DFT-r2SCAN gives a ZrHf₃N₄(10-11) slab (space group No. 194) a specific surface energy of 2.23 J/m^2.
r2SCAN+rVV10 predicts that the (001) surface of SrRu2Sb2 (space group I4/mmm) has a specific surface energy of 0.84 J/m^2.
DFT-r2SCAN gives an Al₇Ag₂Ca₃(10-11) slab (space group No. 166) a specific surface energy of 1.00 J/m^2.
DFT-r2SCAN gives the (11-20) surface of Fe2Co2Ge (space group R-3m) a specific surface energy of 2.00 J/m^2.